Computed values

Task: estimate the r²SCAN+U result for wolframite-type magnesium molybdate.
Answer: formation energy from the elements -2.40 eV/atom
As measured, MgMoO4 (C2/m) has a formation enthalpy of -329.9 kcal/mol (298 K).

Task: estimate the r²SCAN result for Na₂AuAs (sodium gold arsenide) (P3₁21).
Answer: formation energy from the elements -0.56 eV/atom